Within SCAN, TaTi₃C₂N₂ (P6̄m2) (remark: doubtful: it includes the strain energy of another functional's geometry) is found to have an enthalpy of formation of -1.2 eV atom⁻¹. TaVMoP₃ (Cm) was studied in PET-MAD-S 1.6 (machine-learned potential), where its enthalpy of formation equals -0.9 eV atom⁻¹. Within PBEsol, CuGa₂AsS₂ (I4̄m2) is found to have an enthalpy of formation of -0.5 eV atom⁻¹. Within PBEsol, CaRuCoAs₂ (I4̄m2) is found to have an enthalpy of formation of -0.6 eV atom⁻¹. Within HSE06, Ti₄ZrC₄ (I4/m) is found to have an enthalpy of formation of -1.0 eV atom⁻¹. Within TM, ScCuPb (F4̄3m) is found to have an enthalpy of formation of -0.3 eV atom⁻¹. Within r2SCAN+rVV10, SrCo₂Ge₂ (I4/mmm) is found to have an enthalpy of formation of -0.4 eV atom⁻¹. Within LDA, Hf₂TaTiN₂ (Amm2) (remark: doubtful: it includes the strain energy of another functional's geometry) is found to have an enthalpy of formation of -1.5 eV atom⁻¹. Within LDA, RhGa₂In (I4̄m2) is found to have an enthalpy of formation of -0.1 eV atom⁻¹. Within PBEsol, TiNi₄Al₅ (P4/mmm) is found to have an enthalpy of formation of -0.6 eV atom⁻¹. Within PBEsol, In₇SnPb (P312) is found to have an enthalpy of formation of 0.0 eV atom⁻¹. RbCaIrH6 (F-43m) was studied in r2SCAN, where its enthalpy of formation equals -0.5 eV atom⁻¹. Within PET-OMat-S (machine-learned potential), Ni3CuN (Pm-3m) is found to have an enthalpy of formation of 0.0 eV atom⁻¹. Within WC, AuBSe₂ (I4̄2d) is found to have an enthalpy of formation of 0.1 eV atom⁻¹. NbRu₂ (P6̄m2) was studied in HSE06, where its enthalpy of formation equals 0.0 eV atom⁻¹. Sn₂TiS₃Se₃ (P3m1) was studied in LDA (remark: doubtful: it includes the strain energy of another functional's geometry), where its enthalpy of formation equals -0.7 eV atom⁻¹. Within PBEsol, HfRhPtAl (I-4m2) is found to have an enthalpy of formation of -1.0 eV atom⁻¹. ScZr₄ (I4/m) was studied in PET-OMAD-S (machine-learned potential), where its enthalpy of formation equals 0.0 eV atom⁻¹. PdSnIn₂ (Cmmm) was studied in PET-OMat-S (machine-learned potential), where its enthalpy of formation equals -0.1 eV atom⁻¹. Within PBEsol, D022 MoNi₃ is found to have an enthalpy of formation of -0.1 eV atom⁻¹. Within PET-MAD-S 1.6 (machine-learned potential), Zn₂GeSiN₄ (I4̄) is found to have an enthalpy of formation of -0.7 eV atom⁻¹. HfTa₂N (P4/nmm) was studied in SCAN+rVV10, where its enthalpy of formation equals -1.0 eV atom⁻¹. Within rMS-RPBEl, VWIr₂ (Cmmm) is found to have an enthalpy of formation of -0.4 eV atom⁻¹. Within MACE-MPA-0 (machine-learned potential), CaYZn₄ (Immm) is found to have an enthalpy of formation of -0.3 eV atom⁻¹.